Computed values

acetic acid adsorbed on bare α-quartz SiO2(0001), closed by siloxane bridges, molecularly adsorbed at 0.70 per nm²; RPBE-D3//r2SCAN+rVV10 (remark: not checked against measurements); adsorption energy (negative if bound): -0.33 eV
clean Ru(0001) surface, surface Ru atom (bonded to H and 9 Ru; level with the adsorbate-free surface's top heavy atom; one of 4 alike) beside reacted H2S (split into S (on Ru) and 2 × H (on Ru)), surface coverage 0.99 nm⁻²; r2SCAN ΔSCF on r2SCAN+rVV10 geometries (remark: other products may be lower); ruthenium 3d5/2 electron binding energy below the Fermi level after calibration against a single experimental peak: 279.70 eV; Ru 3d5/2 CLS relative to the substrate component: -0.30 eV; initial-state Ru 3d5/2 chemical shift referenced to the substrate signal: -0.23 eV; core-hole screening contribution to the Ru 3d5/2 BE shift relative to the substrate signal: -0.07 eV
reaction C2H4* → 2 CH2* on Si/Ti-terminated C54-TiSi2(131) (axes a < b < c); RPBE//rev-vdW-DF2 (remark: not checked against measurements); ΔrE for separately adsorbed species: -0.07 eV
GaAs (F-43m), antiphase boundary on (110), after sliding sideways from the ideal structure, with 2×10²⁰ free electrons per cm³; r2SCAN (remark: not checked against measurements); fault energy per unit area: 479 mJ/m²
the aqueous cleavage of the Si-As bond of Si(OH)3-AsH2 (a cluster model of arsenic-doped silicon) by F⁻, 3 further explicit waters, etchant at 1 mol/L, associative path; PBE0-D3(BJ)/SMD//B3LYP-D4 (remark: this method missed its lab check); complexation free energy at 25 °C (reactant complex minus separated reactants): 10.2 kJ/mol; activation free energy from the separated reactants to the first transition state (Si–F bond formation) at 25 °C: 45.9 kJ/mol; free-energy difference at 25 °C (first intermediate, an adduct, minus separated reactants): 34.2 kJ/mol; relative Gibbs energy ΔG of INT2 (bond cleaved, incoming group bound to the central atom, 25 °C, separated reactants as zero): -4.3 kJ/mol; Gibbs free energy of TS3 (H transfer) relative to the separated reactants at 25 °C: 10.2 kJ/mol; G_rel of the product complex (25 °C, reference: infinitely separated reactants): -41.5 kJ/mol
Cl occupying the oxygen site in a-InGaZnO4 cooled from the melt at 3 K/ps, O site coordinated by one Ga (1.85 Å), one Zn (1.96 Å) and two In (2.16, 2.38 Å) in the pristine host, Fermi level at CBM, relative to ½Cl2 and ½O2; HSE06 (relaxed in HSE06) (remark: a learned potential made the glass; not checked against measurements; one site in one model); charged-state formation energy (q = +1): 3.08 eV; charged-state formation energy (q = -1): 4.49 eV
reaction Ir(acac)(CO)2* → Ir(CH3C(O)CC(CH3)O)(CO)2* + H* on Ir(111) precovered with 5.0 O per nm², 1.61 nm² cell, acac: acetylacetonate; harmonic transition-state theory on r2SCAN+rVV10//rev-vdW-DF2 (remark: the same calculation in rev-vdW-DF2 missed its lab check on clean surfaces' barriers); log10(k1/s⁻¹), forward step, T = 200 °C: 0.5; log10(k1/s⁻¹), forward step, T = 300 °C: 2.5; log10(k1/s⁻¹), forward step, T = 400 °C: 4.0; base-10 logarithm of the per-site reverse rate constant in s⁻¹ at 300 °C and unit coverages: -0.6; log₁₀ of the reaction probability per gas-surface collision at 300 °C, without blocking by the layer: 0.0
clean Mo(110) surface, reaction MoO2Cl2 → MoO2Cl* + Cl* at a full inhibitor layer of methoxytrimethylsilane (bound by SiMe3(OMe) → SiC4H11O* + ½ H2; 2.6 per nm²), surface cell area 1.54 nm², p = 10 Pa; transition-state theory on r2SCAN+rVV10 (remark: not checked against measurements; an unconfirmed saddle; with estimated vibrations); Arrhenius activation energy for reaction from the adsorbed state (400 °C): 0.12 eV; log10 of the prefactor of the reaction from the adsorbed state in s⁻¹ at 400 °C: 13.2; log10(k/s⁻¹) from the adsorbed state at 400 °C: 12.3; base-10 logarithm of the reverse rate coefficient in s⁻¹ at 400 °C: 10.1; log10 of the forward rate per site in s⁻¹ at 400 °C, ignoring the reverse reaction: 4.2